Simulation summary

Within PET-OMAD-S (machine-learned potential), the (0 0 1) face of RhPt8Al2 (space group C2/m, no. 12) (11.8 Å film) is found to have a specific surface energy of 1.95 J/m^2.
The (11-20) surface of Rh3Cu (space group R-3m) (6.7 Å film) was studied in DFT-PBEsol, where its specific surface energy equals 2.65 J/m^2.
The (1 0 1) face of Ca5Pd4Ag (space group P4/mmm, no. 123) (13.7 Å film) was studied in DFT-HSE06 (remark: doubtful: it includes the strain energy of another functional's geometry), where its specific surface energy equals 1.10 J/m^2.
The (10-10) surface of MnSn (space group P6/mmm) (16.9 Å film) was studied in DFT-PBEsol, where its specific surface energy equals 1.45 J/m^2.